Computed values

Formula & Space group & Case & Method & Remark & Result \\
\hline
monoclinic La$_4$Ir$_2$Cu & C2/m & recoil-free γ-ray resonance absorption by iridium-193 & r2SCAN meta-GGA & - & Ir quadrupole splitting -4.94 mm/s; electric field gradient V$_{zz}$ at Ir -31.8 ×10²¹ V/m²; asymmetry parameter of the electric field gradient at Ir 0.23 \\
OsBr2F2 & Cmmm & - & r²SCAN with spin–orbit coupling & - & local orbital moment on Os for spin quantisation along the c axis 0.064 μB; local orbital moment on F for spin quantisation along the c axis 0.018 μB; m$_{orb}$(Os) for M ∥ b 0.045 μB; m$_{orb}$(F) for M ∥ b 0.018 μB \\
Fe2AuAl3 & P4/mmm & - & r²SCAN with spin–orbit coupling & - & local orbital moment on Fe for spin quantisation along the c axis 0.052 μB; local orbital moment on Au for spin quantisation along the c axis 0.006 μB; orbital moment per Fe atom (M ∥ a) 0.042 μB; orbital moment per Au atom (M ∥ a) 0.015 μB \\
monoclinic Na$_3$Cr$_2$NpSe$_6$ & C2/m & - & r²SCAN shifted to the HSE06 gap & - & computed E$_{onset}$ − E$_g$ 0.21 eV; absorption threshold for vertical transitions at α = 10 μm⁻¹ 1.44 eV; α$_{dir}$(589 nm) 22 per μm; theoretical maximum power conversion efficiency of a 0.5 μm thick solar cell from direct absorption 26.7 % \\
monoclinic ZrO$_2$ & P2$_1$/c & Si on the Zr site complexed with Cl on the O site & HSE06 hybrid DFT & some electrons of Si_Zr(-2) may be the host's own & E$_{bind}$ (energy cost of separating the pair) for n-type limit, E$_F$ = E$_c$ 0.79 eV \\
CsTl2TmCl6 & R3 & - & HSE06 hybrid DFT & 4f levels left out & bandgap calculated with spin–orbit coupling (SOC) 4.84 eV; computed lowest direct bandgap including spin-orbit interaction 4.97 eV \\
Fd-3m C(100) on Pnma SrSnO3(010) & - & - & r²SCAN+rVV10 & - & dipole-induced potential shift at the interface 1.00 eV \\
Pm$\bar{3}$n Nb$_3$Ge(100) on an I4$_1$md NbP(001) substrate & - & - & r²SCAN+rVV10 & the work of separation and contact potential missed their lab checks & work of separation 2.90 J/m2; work function difference (Nb$_3$Ge minus NbP) -0.92 eV \\
HgAsP & C2 & - & r²SCAN+rVV10 & - & centroid of the Hg-projected phonon DOS 54 cm^-1; centroid of the As-projected phonon DOS 143 cm^-1; centroid of the P-projected phonon DOS 263 cm^-1 \\
orthorhombic Ca$_4$(CN$_2$)N$_2$ & Pnma & S on the N site, Wyckoff position 4c at (0.5, 0.25, 0.62), growth conditions giving the defect its lowest formation energy & r²SCAN with HSE06 band edges & further charges may be stable & formation energy with the Fermi level at midgap 0.95 eV \\
LaIr2Zn2 & P4/mmm & - & r2SCAN meta-GGA & - & electric field gradient V$_{zz}$ at Ir -28.9 ×10²¹ V/m²; asymmetry parameter of the electric field gradient at Ir 0.00 \\
monoclinic Ag$_2$Be$_2$F$_7$ & C2/m & - & r²SCAN shifted to the HSE06 gap & - & α$_{dir}$(589 nm) 3.3 per μm \\